Calculated properties

| Crystal | Symmetry | System | Functional | Remark | Result | expt. |
|---|---|---|---|---|---|---|
| orthorhombic Au1 Cu1 Sn2 | #51 | +3% strain applied along the [010] axis | PBE+rVV10L | - | DOS within ~0.2 eV of EF 0.372 states/eV per atom | - |
| dhcp palladium | - | - | revPBE | - | DOS within ~0.2 eV of EF 2.152 states/eV per atom; ⟨vF⟩ 2.367 10⁵ m/s | - |
| vanadium ditelluride | - | freestanding sheet, uniaxial ΔL/L0 = +2.25% along the in-plane direction orthogonal to a shortest lattice vector | DFT-LDA | doubtful | DOS within ~0.2 eV of EF 0.722 states/eV per atom; spin polarization near EF -13.59 % | - |
| orthorhombic Co3 Mn3 Sn2 | #38 | (001)-plane biaxial strain: -3% | GGA-PBE | - | DOS within ~0.2 eV of EF 1.169 states/eV per atom; spin polarization near EF -32.08 %; largest local spin magnetic moment μ_spin 2.208 Bohr magnetons; strain energy per atom 13.91 meV/atom; mean in-plane stress σ∥ (positive = tensile) -5.385 GPa | - |
| orthorhombic Hf1 Ni1 Si2 | #51 | - | GGA-PBEsol | - | DOS within ~0.2 eV of EF 0.443 states/eV per atom | - |
| In3AlSbN3 | Pmm2 | - | GGA-PBE | - | DOS within ~0.2 eV of EF 0.140 states/eV per atom | - |
| rhombohedral Cl1 Ni3 P1 Y2 | #160 | - | DFT-LDA | - | DOS within ~0.2 eV of EF 0.513 states/eV per atom | - |
| tetragonal Cu1 O4 Sn2 Zn1 | #99 | - | r2SCAN+rVV10 | - | DOS within ~0.2 eV of EF 0.210 states/eV per atom | - |
| trigonal Hf1 S3 Se1 W1 | #156 | using the HfZrS3Se cell parameters | rev-vdW-DF2 | - | DOS within ~0.2 eV of EF 0.309 states/eV per atom | - |
| cubic Cu3 N1 Pd1 | #221 | - | GGA-PBEsol | - | DOS within ~0.2 eV of EF 0.098 states/eV per atom | - |
| Pt3NiAl4 | R3 | - | GGA-PBE | - | DOS within ~0.2 eV of EF 0.191 states/eV per atom | - |
| CuZnO2 | P4/mmm | - | r²SCAN | - | DOS within ~0.2 eV of EF 0.377 states/eV per atom; ⟨vF⟩ 4.550 10⁵ m/s | - |
| Bi2TiScO6 | Amm2 | - | r2SCAN+rVV10 | - | DOS within ~0.2 eV of EF 0.317 states/eV per atom | - |
| InNi3 | Cmmm | on the lattice of PdNi3 | revTPSS | - | DOS within ~0.2 eV of EF 0.932 states/eV per atom; spin polarization near EF -33.38 %; largest local spin magnetic moment μ_spin 0.332 Bohr magnetons | - |
| tetragonal Ag1 La1 Sb2 | #129 | (100)-plane biaxial strain: +2.4% | GGA-PBEsol | - | DOS within ~0.2 eV of EF 0.243 states/eV per atom; mean in-plane stress σ∥ (positive = tensile) 2.550 GPa | - |
| orthorhombic Al3 Co3 Ta1 Ti1 | #25 | - | GGA-PBE | - | DOS within ~0.2 eV of EF 0.909 states/eV per atom | - |
| trigonal Co1 Ni1 Pd2 | #156 | using the Fe2CoNi cell parameters | BLYP | - | DOS within ~0.2 eV of EF 1.005 states/eV per atom; ⟨vF⟩ 3.414 10⁵ m/s; spin polarization near EF -62.29 %; largest local spin magnetic moment μ_spin 1.677 Bohr magnetons | - |
| corundum-type V2O3 | R-3c | +1.5% uniaxial strain along [0001] | GGA-PBE | doubtful: the run may have ended in a false, metastable or unconverged electronic or spin state | DOS within ~0.2 eV of EF 0.664 states/eV per atom; spin polarization near EF 37.82 %; largest local spin magnetic moment μ_spin 1.219 Bohr magnetons; strain energy per atom 32.29 meV/atom; uniaxial stress σ (positive in tension) 10.57 GPa | unstrained V2O3 (R-3c): ordered moment 1.2 μB (for V) |
| Ti2Cl3I3 | Pm | - | RPBE | doubtful | DOS within ~0.2 eV of EF 0.465 states/eV per atom | - |
| TaPbS2 | P63/mmc | - | GGA-PBEsol | doubtful | DOS within ~0.2 eV of EF 0.371 states/eV per atom | - |
| orthorhombic C1 Zn2 | #58 | using the Cu2C cell parameters | AM05 | - | DOS within ~0.2 eV of EF 0.086 states/eV per atom | - |
| MoVS2Se2 | P-6m2 | - | PBE+D3(BJ) | - | DOS within ~0.2 eV of EF 0.423 states/eV per atom; spin polarization near EF -45.04 %; largest local spin magnetic moment μ_spin 0.635 Bohr magnetons | - |
| cubic Au1 Li1 Sn1 Zn1 | #216 | pressurized to 4.5 GPa | GGA-PBEsol | - | DOS within ~0.2 eV of EF 0.218 states/eV per atom; ⟨vF⟩ 10.80 10⁵ m/s | - |
| rhombohedral Gd1 O2 Y1 | #160 | (0001)-plane biaxial strain: +1% | GGA-PBE | doubtful | DOS within ~0.2 eV of EF 0.783 states/eV per atom; spin polarization near EF 6.98 % | - |
| Fe3PtPd | P4mm | - | GGA-PBE | - | DOS within ~0.2 eV of EF 0.720 states/eV per atom; spin polarization near EF -32.24 %; largest local spin magnetic moment μ_spin 2.895 Bohr magnetons | - |
| orthorhombic Hf1 Si4 Ti2 V1 | #47 | - | revPBE | - | DOS within ~0.2 eV of EF 0.592 states/eV per atom | - |
| orthorhombic N3 Ti2 Zr1 | #71 | (001)-plane biaxial strain: -3% | r2SCAN+rVV10 | - | DOS within ~0.2 eV of EF 0.397 states/eV per atom | - |
| ZrTi3Si3Ge | Pm | +1.5% biaxial strain in the (010) plane | GGA-PBE | - | DOS within ~0.2 eV of EF 0.325 states/eV per atom; strain energy per atom 5.568 meV/atom; mean in-plane stress σ∥ (positive = tensile) 3.530 GPa | - |
| tetragonal Cu2 Ni1 | #139 | - | r²SCAN | doubtful | DOS within ~0.2 eV of EF 0.586 states/eV per atom | - |
| PbZnSTe | P4/mmm | at 0.5 GPa | LDA+SOC | - | DOS within ~0.2 eV of EF 0.371 states/eV per atom; ⟨vF⟩ 5.219 10⁵ m/s | - |
| body-centered cubic silver | - | - | LAK | doubtful | DOS within ~0.2 eV of EF 0.271 states/eV per atom | - |
| tetragonal tungsten diarsenide | #139 | - | MS2 | - | DOS within ~0.2 eV of EF 0.681 states/eV per atom; ⟨vF⟩ 5.109 10⁵ m/s | - |